First-principles data

an α-In2Se3-type monolayer of GaInSe2Te (Se-Ga-Te-In-Se from the bottom), the polar form is the one with its fourfold metal below, uniform polarization reversal at fixed lattice, starting with the fourfold metal below and sixfold above, s is the path length over all atoms | r2SCAN+rVV10 (remark: not checked against measurements; rough, as the gap is nearly or fully closed; the gap closes away from the polar form, so it's sensitive to the k-mesh) | energy along the path relative to s = 0, at s = 0.34 Å: 3.0 meV per 5-atom cell | energy along the path relative to s = 0, at s = 0.68 Å: 12.5 meV per 5-atom cell | energy along the path relative to s = 0, at s = 1.02 Å: 30.8 meV per 5-atom cell | energy along the path relative to s = 0, at s = 1.36 Å: 57.2 meV per 5-atom cell | energy along the path relative to s = 0, at s = 1.69 Å: 86.4 meV per 5-atom cell | energy along the path relative to s = 0, at s = 2.04 Å: 114.7 meV per 5-atom cell